{"compound": "Mn on the Si site at the Σ11 (113)[1-10] symmetric tilt grain boundary in fluorite CoSi2", "system": "most open Si substitutional site, solute coverage 1/0.94 nm⁻²", "method": "r2SCAN", "remark": "not checked against measurements", "segregation energy relative to a substitutional site in bulk CoSi2 (negative = favorable segregation) [eV]": -0.53}
{"compound": "C substituting for Si at the coincidence interface of Si-terminated CoSi2(111) with β-Si3N4(0001)", "system": "substituting for Si 0.7 Å from the interface plane, one solute atom per 0.49 nm², matched at 4:1 surface cells, rotated by 0°, Si3N4 strained by -1.2% and -1.2%", "method": "r2SCAN", "remark": "not checked against measurements; an idealized interface, with no sites tried inside the Si3N4", "segregation energy relative to a substitutional site in bulk CoSi2 (negative = favorable segregation) [eV]": 0.26}
{"compound": "Si substituting for Co at the coincidence interface of Si-terminated CoSi2(111) with Si-terminated 3C-SiC(111)", "system": "one antisite atom per 1.10 nm², 9:13 coincidence of surface cells, 13.9° rotation, SiC strained by 1.5% and 1.5%", "method": "PBEsol", "remark": "not checked against measurements; an idealized interface, with no sites tried inside the SiC", "minimum segregation energy over all sites, relative to a substitutional site in bulk CoSi2 (negative if bound) [eV]": -0.23}
{"compound": "S substituting for Co at the coincidence interface of Si-terminated CoSi2(111) with N-terminated WC-type TaN(0001)", "system": "A = 0.86 nm² per solute, coincidence lattice of 7:12 surface meshes, azimuthal rotation 10.9°, TaN strained by -2.2% and -2.2%", "method": "r2SCAN", "remark": "not checked against measurements; an idealized interface, with no sites tried inside the TaN; a lower structure may exist; the clean interface may be only metastable", "minimum segregation energy over all sites, relative to a substitutional site in bulk CoSi2 (negative if bound) [eV]": -1.14}
{"compound": "C substituting for Si at the coincidence interface of Si-terminated CoSi2(111) with Ru(0001)", "system": "one solute atom per 0.86 nm², matched at 7:13 surface cells, rotated by 5.2°, Ru strained by 2% and 2%", "method": "r2SCAN", "remark": "not checked against measurements; an idealized interface, with no sites tried inside the Ru; the solute relaxes over 1 Å off that site", "minimum segregation energy over all sites, relative to a substitutional site in bulk CoSi2 (negative if bound) [eV]": -1.28}
{"compound": "B substituting for Si at the coincidence interface of Si-terminated CoSi2(111) with two sheets of graphene", "system": "substituting for Si 4.6 Å from the interface plane, one solute atom per 1.10 nm², matched at 3:7 surface cells, rotated by 10.9°, graphene strained by 0.1% and 0.1%", "method": "r²SCAN+rVV10", "remark": "not checked against measurements; an idealized interface, with no sites tried inside the graphene", "segregation energy relative to a substitutional site in bulk CoSi2 (negative = favorable segregation) [eV]": -0.65}
{"compound": "P_Si substitutional defect at the coincidence-site-lattice interface of Si-terminated CoSi2(111) and Ti(0001)", "system": "area per solute 0.86 nm², surface cell ratio 7:12, relative rotation 10.9°, residual Ti strain -2.2% / -2.2%", "method": "PBEsol", "remark": "not checked against measurements; an idealized interface, with no sites tried inside the Ti; the partner has distorted; the interface was relaxed in a higher electronic state", "minimum segregation energy over all sites, relative to a substitutional site in bulk CoSi2 (negative if bound) [eV]": -0.70}
{"compound": "Cl substituting for Si at the coincidence interface of Si-terminated CoSi2(111) with bcc Ta(110)", "system": "one solute atom per 1.22 nm², matched at 5:8 surface cells, rotated by 24.7°, Ta strained by 0.5% and -1.5%", "method": "RPBE", "remark": "not checked against measurements; an idealized interface, with no sites tried inside the Ta", "minimum segregation energy over all sites, relative to a substitutional site in bulk CoSi2 (negative if bound) [eV]": -0.74}